Relaxed structures from a DFT study of C on Si's site near the interface of nitrided SiO2 on 4H-SiC(11-20)

They can include metastable forms and reference structures, such as a clean host or a free molecule. Learned potentials proposed many of the starting structures, and made any amorphous part.

A periodic cell (C69H4N12O60Si106, charge -2), relaxed in r2SCAN:
251
Lattice="10.6618 0 0 0 10.0772 0 0.2082 1.0451 27.3764" pbc="T T T"
Si 2.633 0.17 0.626
C 2.717 2.13 0.574
Si 0.943 2.884 0.666
Si 9.945 5.387 0.716
Si 6.197 7.816 0.741
C 6.305 9.688 0.717
Si 8.016 0.4 0.757
Si 6.262 2.85 0.804
Si 4.589 5.284 0.805
Si 0.933 7.839 0.806
N 7.851 2.152 0.916
N 0.871 4.648 0.862
N 6.213 4.604 0.903
N 4.619 7.04 0.915
N 10.006 7.137 0.931
N 1.003 9.602 0.861
C 0.034 2.125 2.144
C 8.93 4.669 2.142
C 3.619 9.657 2.139
Si 0.075 0.237 2.195
Si 5.374 0.263 2.223
Si 3.575 2.748 2.226
Si 8.906 2.777 2.2
C 3.582 4.641 2.232
Si 1.817 5.264 2.228
Si 7.159 5.281 2.22
C 1.872 7.149 2.24
C 7.203 7.168 2.167
Si 3.643 7.751 2.232
Si 8.976 7.798 2.226
C 8.964 9.698 2.173
C 5.341 2.145 2.256
Si 2.72 0.219 3.735
C 2.689 2.117 3.739
Si 0.915 2.753 3.74
C 6.285 9.689 3.739
Si 8.066 0.248 3.76
C 8.058 2.15 3.759
Si 6.271 2.771 3.789
C 0.935 4.64 3.761
C 6.279 4.661 3.768
Si 4.493 5.275 3.784
Si 9.828 5.282 3.772
C 4.508 7.175 3.783
C 9.828 7.181 3.8
Si 0.953 7.79 3.792
Si 6.292 7.798 3.759
C 0.94 9.684 3.753
Si 0.056 0.234 5.298
Si 5.394 0.237 5.287
C 0.043 2.129 5.283
C 5.372 2.131 5.297
Si 3.597 2.754 5.292
Si 8.925 2.761 5.312
C 3.603 4.644 5.306
C 8.943 4.654 5.297
Si 1.811 5.272 5.307
Si 7.168 5.266 5.304
C 1.825 7.164 5.321
C 7.175 7.167 5.28
Si 3.623 7.793 5.322
C 3.615 9.681 5.275
C 8.945 9.682 5.284
Si 8.942 7.8 5.354
C 2.708 2.131 6.823
C 8.049 2.097 6.842
Si 0.931 2.755 6.838
Si 6.285 2.76 6.826
C 0.925 4.647 6.833
C 6.291 4.652 6.839
Si 4.522 5.277 6.848
C 4.54 7.17 6.846
Si 6.332 7.797 6.839
C 0.948 9.677 6.827
C 6.279 9.679 6.816
Si 2.713 10.316 6.821
Si 8.063 10.268 6.845
Si 9.819 5.309 6.85
Si 0.909 7.795 6.863
C 9.741 7.228 6.996
C 1.856 7.16 8.349
C 7.377 7.223 8.343
C 8.956 7.778 8.348
Si 5.393 10.314 8.345
C 5.378 2.131 8.354
C 10.692 2.087 8.357
Si 8.933 2.73 8.365
Si 3.598 2.76 8.361
C 3.616 4.642 8.36
C 8.942 4.611 8.354
Si 1.835 5.258 8.354
Si 7.201 5.307 8.354
Si 3.63 7.795 8.36
C 8.947 9.469 8.353
C 3.612 9.685 8.355
Si 10.697 10.259 8.366
C 9.746 7.223 9.703
Si 0.918 7.79 9.839
Si 6.341 7.797 9.849
C 2.706 2.132 9.909
C 8.045 2.094 9.893
Si 0.925 2.75 9.876
Si 6.283 2.76 9.883
C 0.926 4.644 9.88
C 6.291 4.652 9.88
Si 4.525 5.28 9.869
Si 9.818 5.301 9.855
C 4.548 7.174 9.881
C 0.951 9.673 9.914
C 6.282 9.678 9.87
Si 2.717 10.315 9.893
Si 8.066 10.266 9.862
Si 8.961 7.798 11.341
C 5.377 2.142 11.412
C 10.701 2.121 11.428
Si 8.908 2.744 11.429
Si 3.595 2.764 11.434
C 8.935 4.641 11.412
C 3.624 4.658 11.415
Si 1.824 5.264 11.394
Si 7.161 5.265 11.414
C 1.84 7.166 11.372
C 7.183 7.17 11.402
Si 3.64 7.794 11.409
C 3.616 9.69 11.438
C 8.944 9.683 11.425
Si 5.404 10.318 11.39
Si 10.717 10.3 11.45
Si 6.256 2.771 12.948
Si 9.857 5.281 12.899
C 9.891 7.166 12.889
Si 0.999 7.781 12.924
Si 6.324 7.793 12.942
C 6.299 9.688 12.938
C 2.667 2.139 13.025
C 8.02 2.12 13.026
Si 0.892 2.716 12.984
C 0.938 4.616 12.956
C 6.269 4.658 13.004
Si 4.488 5.286 12.968
C 4.555 7.169 12.994
Si 2.711 10.332 12.975
Si 8.074 10.295 12.977
C 0.958 9.67 13.061
N 5.229 2.14 14.246
N 2.012 7.099 14.211
N 10.58 1.999 14.314
N 3.501 4.623 14.301
N 7.33 7.136 14.255
N 9.016 9.572 14.328
Si 5.35 10.454 14.342
Si 3.645 2.87 14.438
Si 1.887 5.361 14.376
Si 7.251 5.378 14.43
Si 3.587 7.816 14.443
Si 8.947 7.811 14.374
Si 8.995 2.761 14.505
C 9.008 4.667 14.514
C 3.655 9.681 14.462
Si 10.601 10.324 14.532
H 3.141 10.037 15.365
O 6.34 10.117 15.575
O 0.932 5.149 15.713
O 9.669 7.112 15.692
H 8.42 2.285 15.787
O 6.485 4.935 15.798
Si 9.991 5.501 15.865
O 4.166 7.32 15.894
O 3.148 2.52 15.984
O 0.438 9.904 16.076
O 4.16 4.684 17.12
Si 6.386 10.013 17.147
Si 5.745 5.052 17.201
Si 3.337 3.322 17.387
O 9.551 5.087 17.383
Si 4.63 7.592 17.406
O 5.132 9.114 17.625
O 7.765 9.335 17.589
Si 0.529 9.976 17.697
O 6.41 1.401 17.785
O 5.834 6.564 17.757
O 0.396 1.444 18.135
O 1.909 3.581 18.079
O 6.406 4.001 18.237
O 1.948 9.436 18.269
O 4.217 2.507 18.498
O 3.426 7.335 18.461
O 10.076 9.156 18.57
Si 5.824 2.569 18.7
Si 0.946 2.672 19.006
Si 9.877 5.04 18.956
Si 8.522 9.292 19.003
O 0.442 6.051 19.311
Si 2.746 8.509 19.332
O 10.319 3.553 19.423
O 7.888 8.038 19.804
O 8.624 5.507 19.888
O 8.262 10.599 19.942
O 3.939 9.317 20.063
O 6.299 2.343 20.216
O 1.797 2.18 20.29
O 1.793 7.908 20.503
Si 0.662 6.789 20.738
Si 8.435 6.87 20.763
Si 7.2 1.22 20.955
O 9.903 7.408 21.226
Si 4.555 9.788 21.474
O 6.14 10.162 21.453
O 3.738 1.05 21.834
Si 2.341 1.845 21.759
O 1.031 5.715 21.9
O 7.469 6.626 22.027
O 8.049 1.978 22.114
O 1.176 0.974 22.483
O 4.306 8.597 22.538
O 2.647 3.171 22.641
O 9.68 4.123 22.647
O 7.001 4.23 22.941
Si 8.323 3.285 23.044
Si 0.177 5.165 23.171
Si 6.843 5.809 23.297
O 5.305 6.321 23.547
Si 4.936 7.896 23.852
O 10.172 6.376 23.976
O 6.389 8.542 24.065
Si 1.018 10.847 24.084
Si 2.317 3.401 24.215
O 1.204 4.555 24.247
O 10.126 10.734 24.436
O 1.903 9.591 24.535
O 8.58 2.793 24.569
O 7.694 5.995 24.668
O 1.64 2.068 24.825
O 8.879 8.272 25.046
O 7.555 10.533 25.006
O 3.601 3.755 25.103
Si 9.099 6.673 25.136
O 3.992 8.227 25.132
Si 8.889 1.341 25.211
Si 7.424 8.946 25.217
Si 2.84 9.177 25.796
Si 4.04 3.995 26.649
O 9.54 6.141 26.59
O 6.898 8.408 26.632
O 3.388 10.497 26.618
O 9.163 1.317 26.789
O 5.593 3.474 26.838
H 0.416 3.623 26.797
O 1.873 8.37 26.806
O 4.115 5.625 26.856
H 5.973 11.083 27.206

A periodic cell (C69H4N12O60Si106, charge -1, net moment 1 μB), relaxed in r2SCAN:
251
Lattice="10.6618 0 0 0 10.0772 0 0.2082 1.0451 27.3764" pbc="T T T"
Si 2.652 0.159 0.613
C 2.739 2.119 0.57
Si 0.963 2.867 0.649
Si 8.031 0.389 0.739
Si 9.969 5.372 0.684
Si 6.213 7.803 0.721
C 6.318 9.677 0.708
Si 6.282 2.84 0.792
Si 4.604 5.274 0.788
Si 0.954 7.826 0.773
N 7.868 2.139 0.909
N 0.895 4.63 0.853
N 6.228 4.593 0.899
N 4.639 7.026 0.906
N 10.027 7.125 0.87
N 1.023 9.592 0.851
C 0.058 2.113 2.137
C 8.952 4.652 2.12
C 7.227 7.158 2.147
C 3.636 9.646 2.134
Si 0.093 0.222 2.181
Si 5.393 0.25 2.213
Si 3.599 2.733 2.216
Si 8.927 2.763 2.185
C 3.6 4.63 2.226
Si 1.835 5.26 2.213
Si 7.184 5.272 2.204
C 1.895 7.139 2.215
Si 3.665 7.739 2.218
Si 9.004 7.783 2.17
C 8.98 9.687 2.156
C 5.363 2.134 2.251
Si 2.734 0.204 3.724
Si 8.088 0.226 3.748
C 2.71 2.105 3.734
Si 0.932 2.74 3.734
Si 9.836 5.274 3.737
C 9.847 7.172 3.715
Si 6.33 7.785 3.744
C 0.956 9.669 3.744
C 6.303 9.679 3.736
C 8.078 2.128 3.752
Si 6.291 2.757 3.772
C 0.952 4.632 3.754
C 6.304 4.649 3.762
Si 4.517 5.264 3.772
C 4.553 7.164 3.765
Si 0.98 7.771 3.764
Si 0.068 0.215 5.291
Si 5.413 0.232 5.283
C 0.061 2.111 5.275
C 5.4 2.131 5.299
Si 3.615 2.744 5.287
Si 8.949 2.735 5.298
C 3.627 4.632 5.298
C 8.946 4.615 5.269
Si 1.843 5.266 5.298
Si 7.19 5.277 5.298
C 1.906 7.16 5.281
C 7.207 7.168 5.28
Si 3.669 7.785 5.3
Si 9.003 7.761 5.304
C 3.635 9.677 5.272
C 8.959 9.662 5.283
C 9.931 7.103 6.69
C 2.722 2.118 6.823
C 8.063 2.09 6.847
Si 0.941 2.733 6.822
Si 6.293 2.757 6.839
C 0.958 4.611 6.828
C 6.302 4.662 6.845
Si 4.521 5.275 6.836
Si 9.857 5.31 6.79
Si 0.933 7.761 6.797
Si 6.362 7.804 6.845
C 0.951 9.663 6.827
C 6.284 9.683 6.823
Si 8.075 10.247 6.848
Si 2.72 10.302 6.817
C 4.564 7.17 6.857
C 8.951 4.639 8.333
Si 1.826 5.28 8.348
C 1.842 7.171 8.342
C 5.378 2.142 8.359
C 10.689 2.089 8.357
Si 3.601 2.762 8.361
Si 8.935 2.756 8.365
C 3.608 4.65 8.363
Si 7.224 5.335 8.365
C 7.336 7.277 8.42
Si 3.616 7.799 8.363
C 8.901 9.507 8.43
C 3.608 9.689 8.363
Si 10.683 10.247 8.367
Si 5.385 10.323 8.354
C 8.727 7.961 8.722
Si 9.783 5.333 9.843
C 9.689 7.278 9.777
Si 0.887 7.807 9.831
C 2.692 2.147 9.908
C 8.032 2.14 9.909
Si 0.903 2.759 9.888
Si 6.263 2.783 9.885
C 0.907 4.665 9.883
C 6.278 4.68 9.889
Si 4.497 5.294 9.888
C 4.507 7.188 9.905
Si 6.291 7.828 9.899
C 0.933 9.688 9.922
C 6.255 9.709 9.899
Si 2.704 10.323 9.898
Si 8.036 10.313 9.912
C 10.686 2.142 11.437
C 5.364 2.17 11.421
Si 3.573 2.782 11.445
Si 8.905 2.77 11.448
C 3.6 4.674 11.427
C 8.911 4.671 11.425
Si 1.806 5.28 11.407
Si 7.136 5.308 11.434
C 1.791 7.186 11.383
C 7.15 7.201 11.439
Si 3.595 7.811 11.426
Si 8.925 7.831 11.409
Si 5.375 10.343 11.413
C 3.587 9.71 11.454
C 8.918 9.715 11.462
Si 10.696 10.32 11.467
Si 9.825 5.302 12.936
C 9.862 7.187 12.944
C 8 2.15 13.039
C 2.646 2.158 13.034
Si 0.871 2.736 12.999
Si 6.23 2.791 12.975
C 0.91 4.639 12.966
C 6.244 4.679 13.015
Si 4.458 5.306 12.986
C 4.52 7.189 13.008
Si 0.966 7.802 12.95
Si 6.29 7.816 12.977
C 6.27 9.713 12.959
Si 2.683 10.35 12.997
Si 8.05 10.32 13.013
C 0.93 9.69 13.074
N 1.985 7.12 14.224
N 10.557 2.02 14.323
N 5.203 2.161 14.258
N 3.47 4.641 14.309
N 7.295 7.157 14.287
Si 1.859 5.385 14.393
Si 8.914 7.833 14.426
N 8.988 9.596 14.358
Si 5.323 10.475 14.368
Si 8.973 2.784 14.527
Si 3.62 2.889 14.458
C 8.98 4.687 14.534
Si 7.222 5.396 14.455
Si 3.559 7.836 14.466
C 3.627 9.702 14.481
Si 10.58 10.343 14.554
H 3.112 10.058 15.383
O 6.323 10.14 15.588
O 0.902 5.169 15.721
O 9.626 7.126 15.74
H 8.398 2.297 15.802
O 6.453 4.933 15.807
Si 9.962 5.515 15.897
O 4.149 7.33 15.9
O 3.125 2.533 15.994
O 0.431 9.915 16.08
O 4.141 4.691 17.129
Si 5.725 5.056 17.221
Si 6.374 10.021 17.163
Si 3.321 3.329 17.407
O 9.527 5.068 17.398
Si 4.616 7.6 17.417
O 5.115 9.123 17.624
O 7.751 9.332 17.59
Si 0.52 9.981 17.708
O 6.401 1.409 17.797
O 5.822 6.573 17.759
O 0.382 1.449 18.137
O 1.89 3.587 18.087
O 6.391 4.007 18.251
O 1.942 9.442 18.268
O 4.206 2.51 18.506
O 3.409 7.336 18.462
O 10.066 9.152 18.563
Si 5.814 2.573 18.717
Si 0.935 2.671 19.017
Si 9.864 5.032 18.974
Si 8.513 9.287 19.005
O 0.427 6.053 19.306
Si 2.735 8.513 19.337
O 10.31 3.549 19.442
O 7.882 8.033 19.804
O 8.611 5.501 19.899
O 8.256 10.6 19.933
O 3.934 9.315 20.06
O 6.293 2.343 20.229
O 1.802 2.17 20.285
O 1.779 7.913 20.502
Si 0.655 6.787 20.735
Si 8.429 6.869 20.769
Si 7.2 1.214 20.957
O 9.898 7.405 21.229
O 6.142 10.152 21.446
Si 4.558 9.779 21.472
O 3.743 1.04 21.836
Si 2.348 1.837 21.754
O 1.035 5.705 21.886
O 7.465 6.623 22.032
O 8.056 1.962 22.114
O 1.179 0.97 22.475
O 4.314 8.581 22.529
O 2.655 3.166 22.632
O 9.696 4.103 22.641
O 7.015 4.217 22.938
Si 8.336 3.271 23.039
Si 0.188 5.151 23.159
Si 6.848 5.794 23.297
O 5.31 6.303 23.551
Si 4.953 7.883 23.838
O 10.176 6.362 23.959
O 6.41 8.526 24.045
Si 1.031 10.841 24.075
Si 2.326 3.394 24.204
O 1.22 4.555 24.24
O 10.142 10.711 24.434
O 1.932 9.593 24.521
O 8.596 2.779 24.564
O 7.699 5.979 24.669
O 1.644 2.065 24.819
O 8.896 8.253 25.046
O 7.569 10.518 25.002
O 3.613 3.738 25.095
Si 9.109 6.653 25.121
O 4.023 8.225 25.126
Si 8.903 1.325 25.198
Si 7.44 8.929 25.199
Si 2.869 9.174 25.775
Si 4.058 3.982 26.634
O 9.56 6.105 26.571
O 6.908 8.394 26.616
O 3.413 10.492 26.612
O 9.178 1.305 26.779
O 5.611 3.462 26.833
H 0.434 3.603 26.785
O 4.13 5.611 26.848
O 1.908 8.361 26.786
H 5.984 11.071 27.197

A periodic cell (C69H4N12O60Si106, charge -1, net moment 1 μB), relaxed in r2SCAN:
251
Lattice="10.6618 0 0 0 10.0772 0 0.2082 1.0451 27.3764" pbc="T T T"
Si 2.634 0.171 0.617
C 2.721 2.132 0.572
Si 8.017 0.401 0.748
Si 0.945 2.884 0.655
Si 9.947 5.388 0.708
Si 6.199 7.816 0.732
C 6.305 9.689 0.714
Si 6.266 2.853 0.798
Si 4.588 5.286 0.796
Si 0.934 7.841 0.799
N 7.853 2.152 0.918
N 0.874 4.647 0.864
N 6.213 4.606 0.905
N 4.622 7.04 0.919
N 10.008 7.137 0.934
N 1.004 9.605 0.862
C 0.038 2.128 2.143
C 8.932 4.67 2.142
C 3.619 9.659 2.138
Si 0.075 0.239 2.189
Si 5.375 0.265 2.215
Si 3.58 2.747 2.218
Si 8.909 2.779 2.194
C 3.582 4.643 2.231
Si 1.818 5.27 2.222
Si 7.162 5.284 2.216
C 1.873 7.153 2.24
C 7.204 7.171 2.168
Si 3.644 7.753 2.228
Si 8.978 7.799 2.222
C 8.963 9.7 2.173
C 5.345 2.147 2.255
Si 2.72 0.219 3.728
C 2.692 2.118 3.737
Si 0.917 2.753 3.736
C 6.285 9.692 3.738
Si 8.067 0.25 3.753
C 8.061 2.153 3.761
Si 6.271 2.771 3.781
C 0.935 4.643 3.76
C 6.281 4.663 3.768
Si 4.492 5.276 3.779
Si 9.825 5.282 3.761
C 4.509 7.177 3.783
C 9.831 7.182 3.801
Si 0.956 7.793 3.785
Si 6.294 7.8 3.753
C 0.94 9.686 3.752
Si 0.058 0.237 5.294
Si 5.394 0.239 5.284
C 0.046 2.131 5.282
C 5.377 2.136 5.297
Si 3.598 2.755 5.288
Si 8.932 2.76 5.31
C 3.603 4.646 5.304
C 8.942 4.657 5.297
Si 1.815 5.273 5.305
Si 7.167 5.276 5.301
C 1.824 7.168 5.322
C 7.176 7.173 5.279
Si 3.623 7.796 5.32
C 3.615 9.684 5.274
C 8.945 9.685 5.283
Si 8.94 7.803 5.351
C 2.708 2.134 6.823
C 8.052 2.1 6.842
Si 0.93 2.755 6.832
Si 6.283 2.76 6.83
C 0.926 4.651 6.834
C 6.29 4.655 6.838
Si 4.516 5.277 6.842
C 4.541 7.172 6.848
Si 6.333 7.801 6.836
C 0.948 9.681 6.828
C 6.278 9.683 6.815
Si 2.716 10.318 6.82
Si 8.064 10.269 6.841
Si 9.815 5.309 6.853
Si 0.912 7.799 6.863
C 9.739 7.235 6.996
C 7.375 7.232 8.344
Si 5.391 10.318 8.346
C 5.378 2.134 8.353
C 10.694 2.093 8.357
Si 8.935 2.735 8.365
Si 3.6 2.761 8.362
C 3.612 4.645 8.36
C 8.941 4.615 8.354
Si 1.834 5.268 8.356
Si 7.204 5.309 8.356
C 1.855 7.167 8.35
Si 3.628 7.798 8.362
C 8.953 7.789 8.35
C 8.947 9.476 8.354
C 3.612 9.688 8.356
Si 10.699 10.263 8.368
C 9.744 7.23 9.706
Si 0.92 7.794 9.843
C 2.706 2.135 9.907
C 8.048 2.097 9.891
Si 0.923 2.75 9.883
Si 6.28 2.76 9.88
C 0.925 4.647 9.881
C 6.29 4.655 9.881
Si 4.519 5.28 9.876
Si 9.812 5.302 9.856
C 4.548 7.176 9.88
Si 6.34 7.802 9.855
C 0.95 9.678 9.915
C 6.281 9.683 9.872
Si 2.719 10.316 9.897
Si 8.066 10.267 9.869
Si 8.957 7.801 11.348
C 5.381 2.147 11.411
C 10.703 2.124 11.43
Si 8.915 2.743 11.434
Si 3.594 2.766 11.439
C 8.93 4.643 11.414
C 3.622 4.659 11.417
Si 1.826 5.265 11.401
Si 7.157 5.277 11.419
C 1.836 7.17 11.373
C 7.181 7.177 11.404
Si 3.638 7.796 11.414
C 3.615 9.693 11.44
C 8.943 9.686 11.427
Si 5.403 10.321 11.396
Si 10.717 10.304 11.457
Si 9.851 5.28 12.913
C 9.891 7.166 12.889
Si 0.998 7.784 12.932
Si 6.321 7.796 12.949
C 6.296 9.691 12.939
C 2.668 2.141 13.026
C 8.021 2.124 13.024
Si 0.892 2.717 12.99
Si 6.254 2.771 12.957
C 0.935 4.619 12.957
C 6.267 4.66 13.003
Si 4.484 5.288 12.975
C 4.552 7.171 12.995
Si 2.709 10.334 12.984
Si 8.073 10.297 12.985
C 0.955 9.672 13.062
N 5.228 2.141 14.246
N 2.011 7.101 14.21
N 10.578 2 14.313
N 3.497 4.624 14.299
N 7.328 7.137 14.254
N 9.015 9.574 14.327
Si 3.645 2.871 14.448
Si 1.885 5.364 14.382
Si 7.247 5.379 14.439
Si 8.944 7.812 14.38
Si 5.35 10.455 14.352
Si 8.994 2.764 14.512
C 9.005 4.669 14.518
Si 3.586 7.818 14.452
C 3.653 9.683 14.466
Si 10.601 10.324 14.542
H 3.141 10.039 15.37
O 6.346 10.116 15.574
O 0.928 5.149 15.712
O 9.669 7.113 15.691
H 8.415 2.281 15.787
O 6.475 4.932 15.796
Si 9.988 5.502 15.877
O 4.169 7.316 15.891
O 3.146 2.519 15.985
O 0.439 9.899 16.074
O 4.157 4.68 17.116
Si 5.741 5.048 17.207
Si 6.387 10.01 17.151
Si 3.335 3.319 17.395
O 9.544 5.085 17.386
Si 4.629 7.59 17.409
O 5.128 9.114 17.615
O 7.764 9.329 17.589
Si 0.529 9.972 17.702
O 6.408 1.402 17.779
O 5.834 6.563 17.754
O 0.393 1.442 18.126
O 1.904 3.577 18.077
O 6.406 3.997 18.236
O 1.95 9.433 18.267
O 4.217 2.504 18.5
O 3.421 7.33 18.454
O 10.075 9.149 18.566
Si 5.825 2.565 18.703
Si 0.941 2.667 19.005
Si 9.872 5.034 18.963
Si 8.522 9.285 19.006
O 0.437 6.045 19.311
Si 2.745 8.503 19.333
O 10.312 3.546 19.419
O 7.886 8.031 19.803
O 8.618 5.5 19.892
O 8.263 10.594 19.94
O 3.944 9.304 20.06
O 6.301 2.337 20.217
O 1.794 2.172 20.285
O 1.789 7.904 20.5
Si 0.66 6.784 20.738
Si 8.432 6.865 20.766
Si 7.202 1.212 20.957
O 9.901 7.402 21.228
Si 4.557 9.78 21.472
O 6.141 10.155 21.452
O 3.738 1.042 21.826
Si 2.342 1.838 21.753
O 1.032 5.709 21.899
O 7.468 6.623 22.031
O 8.05 1.969 22.116
O 1.176 0.969 22.48
O 4.305 8.593 22.541
O 2.649 3.165 22.635
O 9.681 4.117 22.646
O 7.002 4.223 22.944
Si 8.324 3.279 23.042
Si 0.179 5.158 23.168
Si 6.842 5.802 23.298
O 5.306 6.315 23.554
Si 4.938 7.891 23.85
O 10.176 6.368 23.979
O 6.391 8.539 24.066
Si 1.022 10.843 24.08
Si 2.319 3.394 24.206
O 1.205 4.547 24.246
O 10.131 10.726 24.441
O 1.905 9.586 24.535
O 8.583 2.789 24.57
O 7.693 5.989 24.672
O 1.647 2.061 24.825
O 7.559 10.529 25.017
O 3.603 3.751 25.098
Si 9.1 6.666 25.13
O 3.999 8.224 25.137
O 8.884 8.266 25.051
Si 8.893 1.337 25.207
Si 7.428 8.94 25.212
Si 2.844 9.173 25.789
Si 4.043 3.995 26.637
O 9.54 6.138 26.592
O 6.904 8.403 26.633
O 3.39 10.493 26.621
O 9.168 1.319 26.789
O 5.596 3.476 26.838
H 0.414 3.622 26.791
O 1.879 8.37 26.809
O 4.115 5.624 26.855
H 5.974 11.083 27.201
